half-Heusler PdMnTe by DFT-r2SCAN → site magnetic moment (max.) 4.35 μ_B, Js 0.00 T, absolute spin polarisation at the Fermi level 0.00 %, energy gain of the FM state over the most stable alternative spin configuration -15 meV per magnetic atom
Ni₃Sc in #63 by DFT-r2SCAN → enthalpy of formation -0.38 eV per atom
BaMgCu in P4/nmm by DFT-r2SCAN → volume 30.3 Å³/atom
Nb₃SeS₃ in #11 by r2SCAN+rVV10 → bulk elastic modulus 94 GPa
CdSe₃I₂ in #147 by DFT-r2SCAN → volume 36.5 Å³/atom
rhodium vanadate in #4 by r2SCAN+U → enthalpy of formation -1.78 eV per atom
VZn₂O₄ in #74 by r2SCAN+U → total magnetic moment per atom 0.00 μB/atom
PbP₂O₇(001) slab in #2 by r2SCAN+rVV10 → ionization potential (semilocal DFT) 8.72 eV, E_vac − E_CBM (semilocal DFT) 5.79 eV
Sr5Ti4TaN10 in P4/n by DFT-r2SCAN → surface energy γ of the lowest-energy face in its most stable termination 0.70 J/m2
trivanadium heptoxide in #14 by DFT-HSE06 → calculated smallest direct gap 1.98 eV
RuMg₃O₄ in #217 by DFT-r2SCAN → enthalpy of formation -2.25 eV per atom
Zr₄ScN₅ in #87 by DFT-r2SCAN → bulk elastic modulus 255 GPa
Ag7Al7TcHF32 in P1, (001) surface by DFT-r2SCAN → specific surface energy 0.35 J/m2
Na4TeO5 in P-1, (011) surface by r2SCAN+rVV10 → specific surface energy 0.89 J/m2
As₂Se₂S(100) slab in #12 by r2SCAN+rVV10 → ionization potential (IP) 5.36 eV
Hf6Ag2Hg4N3 in C2/m by DFT-r2SCAN → shear modulus of elasticity 61 GPa, Young's modulus E 158 GPa